DFT results

1. (010) Al1 O4 W1 surface in Cmmm, d_slab = 13.3 Å: DFT-r2SCAN mean nearest-neighbor separation 1.885 angstrom, slab thickness between the outermost nuclei 12.90 angstrom, minimum atomic pair distance r_min 1.774 angstrom
2. pseudowollastonite-type SrSiO3, Ni_Si center (site 2 of 2), 1-in-6 replacement: DFT-HSE06 a-axis lattice constant 12.53 angstrom, lattice parameter b 7.241 angstrom, c-axis length 10.85 angstrom, average bond length at the dopant site (4 nearest neighbors) 1.784 angstrom, ΔV/V (per-atom volumes) 1.536 %
3. C1 Cr1 Ga1 Ta1 in P-3m1: DFT-PBEsol DOS near EF (about ±0.2 eV) 0.619 states/eV per atom, GH 112.4 GPa, modulus of elasticity (Hill average) 284.7 GPa, c11 329.0 GPa, c12 128.9 GPa, c13 147.9 GPa
4. Ag1 La2 Sn2 in P4/mbm: PET-OMat-S (machine-learned potential) cell volume per atom 29.2 Å³/atom
5. Cd1 Sb2 in I4122, Si_Sb center, 1-in-16 replacement: DFT-HSE06 (remark: doubtful: it includes the strain energy of another functional's geometry) substitution energy E_sub 1.62 eV
6. Ti4SnSiN2 in P-6m2, O substituting for N, 1 in 8: r2SCAN-L DOS near EF (about ±0.4 eV) 0.604 states/eV per atom
7. Gd2 O4 Zn1 in C2/m: DFT-HSE06 calculated largest spacing between adjacent energy levels near the Fermi level 4.528 eV, calculated E_gap (HOMO-LUMO) 4.528 eV, maximum local spin moment 6.922 Bohr magnetons
8. Ga2 In2 N5 Sc1 in R3m, Cd_Ga center (site 1 of 2), 1-in-6 replacement: HSE12s calculated largest spacing between adjacent energy levels near the Fermi level 0.868 eV, calculated E_gap (HOMO-LUMO) 0.378 eV, total spin moment ms of the cell 1 Bohr magnetons, maximum local spin moment 0.496 Bohr magnetons
9. Sc1 Zn3 Zr12 in P4/mmm, Hf_Zr center (site 3 of 5), 1-in-24 replacement: DFT-HSE06 DOS near EF (about ±0.4 eV) 0.824 states/eV per atom
10. Ga1 In5 N6 in R3, O_N center (site 4 of 4), 1-in-12 replacement: DFT-r2SCAN a-axis lattice constant 6.055 angstrom, c-axis length 17.02 angstrom, average bond length at the dopant site (4 nearest neighbors) 2.191 angstrom, ΔV/V (per-atom volumes) 1.038 %
11. (110) Heusler GdPd2In surface, d_slab = 7.1 Å: HISS magnetic moment per atom 1.84 μB/atom
12. Ga1 In1 Te1 in P3m1: MACE-MPA-0 (machine-learned potential) (remark: without LO-TO splitting) maximum zone-center phonon frequency (no LO-TO splitting) 122 cm-1